DFT results

With DFT (r2SCAN), we obtain for NaTaN2 (sodium tantalum nitride) (R-3m) a mean Bader charge (Na) of 0.85 e, a mean Bader charge (Ta) of 2.61 e and a mean Bader charge (N) of -1.73 e.

With DFT (r2SCAN), we obtain for Mg4Ag2Zn2Ga intermetallic (P-1) a states at the Fermi level per eV per atom of its element (Ag 4d) of 0.028, a states at the Fermi level per eV per atom of its element (Zn 3d) of 0.005, a states at the Fermi level per eV per atom of its element (Ga 4s) of 0.066 and a states at the Fermi level per eV per atom of its element (Ga 4p) of 0.36.

With DFT (r2SCAN), we obtain for Pd2Ag3Au4 intermetallic (C2/m) a mean interband ε2 from 800 to 2500 nm of 19.

With HSE06 + spin-orbit coupling, we obtain for Cu2ZnSnTe2Se2 (C2) a hole mass in the heaviest direction of 0.82 m_e, a hole density of states mass of 0.48 m_e and an effective density of valence states at 300 K of 8.4e+18 per cm³.

Calculations on TiAu2Zn6 intermetallic (C2/m) with DFT (r2SCAN) yield a colour CIELAB (L*) of 83, a colour CIELAB (a*) of -3, a colour CIELAB (b*) of 2 and a colour CIELAB (C*) of 3.

With DFT (r2SCAN), we obtain for Sr5Mg4In intermetallic (P4/mmm) a nearest neighbours (Sr–In) of 3.52 Å and a nearest neighbours (Sr–Mg) of 3.62 Å.

With DFT (r2SCAN), we obtain for Hf10Ga6C (P-31m) a nearest neighbours (Hf–C) of 2.31 Å and a nearest neighbours (Hf–Ga) of 2.76 Å.

With hybrid DFT (HSE06), we obtain for C12H15F3N4O2Sn (P-1) a calculated band gap of 5.29 eV.